{"compound": "amorphous Si3N4, surface groups: 4.3 NH2/nm² + 4.3 NH/nm²", "system": "tetrakis(ethylmethylamido)hafnium adsorbed, 2.33 nm² supercell", "method": "r2SCAN+rVV10", "remark": "one patch of a glass that a learned potential made; the slab has a lower form", "closest Hf···N contact, Hf of the molecule to N of the surface [Å]": 2.60, "closest N···H contact, N of the molecule to H of the surface [Å]": 2.13, "Q_Bader(adsorbate) [e]": -0.02}